DFT results

yttrium–germanium co-doped tetragonal Hf0.5Zr0.5O2 (P42/nmc), on 12.5% and 6.25% of cation sites respectively, with 3.12% of O sites vacant as compensation, stress-free, Hf13Zr13Y4Ge2O62 SQS supercell, one configuration
functional: HSE06 on r2SCAN+rVV10 geometries
remark: not checked against measurements
highest occupied energy level vs. that of the polar Pca2_1 polymorph, aligned on the anions: 0.04 eV
CBO with respect to the polar Pca21 phase, aligned at the anions: 0.21 eV